DFT results

monoclinic Na₂Cu₂NpSe₄ [C2/m]; DFT (r2SCAN); average net Bader charge per Na atom: 0.87 e; average net Bader charge per Cu atom: 0.34 e; average net Bader charge per Np atom: 1.84 e; average net Bader charge per Se atom: -1.06 e
NaClO2·3H2O [P-1]; r2SCAN+rVV10 shifted to the HSE06 gap; static index of refraction (electronic only): 1.52; ε∞: 2.30; 589 nm refractive index: 1.53; long-wavelength refractive-index anisotropy: 0.159; birefringence (λ = 589 nm): 0.169; Abbe number: 58
monoclinic Ba₃Pd₄In₂ [C2/m]; DFT (r2SCAN); ρλ along the worst axis: 47.7 ×10⁻¹⁶ Ω m²
trigonal Co₂NiSb₆ [P-31m]; DFT (r2SCAN); plasma frequency: 3.89 eV; rms band velocity at the Fermi level: 5.14 ×10⁵ m/s; bulk resistivity × electron mean free path: 17.4 ×10⁻¹⁶ Ω m²; ωp,min: 3.60 eV; maximum plasma frequency: 4.40 eV; ρλ product along the best axis: 13.5 ×10⁻¹⁶ Ω m²
tetragonal LaRhCuGaSn [P4/nmm]; DFT (r2SCAN); absorption cross section per unit volume of a small sphere in water from 400 to 700 nm: 24 μm²/μm³; absorption cross section per unit volume of a small sphere in water from 700 to 1350 nm: 5.3 μm²/μm³
monoclinic TlYGeSe₃ [P2₁/m]; r2SCAN+rVV10; formation enthalpy: -1.12 eV per atom
tetragonal Ni₄(PO₄)₃ [I-42d]; hybrid DFT (HSE06); calculated band gap in one spin channel: 5.23 eV
L12 FeNi₃; DFT (r2SCAN) (remark: metallic, and in good metals electrons carry most of the heat); electronic thermal conductivity at 300 K from the Wiedemann–Franz law (PBEsol): 370 W m⁻¹ K⁻¹; bulk-to-shear modulus ratio: 2.00; longitudinal acoustic velocity: 6.28 km s⁻¹; transverse wave speed cT: 3.44 km s⁻¹; average sound velocity: 3.84 km s⁻¹; Debye temperature θD: 516 K; minimum lattice thermal conductivity: 1.5 W m⁻¹ K⁻¹; vs lab value: FeNi3 (phase not stated): Debye temperature = 400 K (calorimetric, approximate value, specific heat)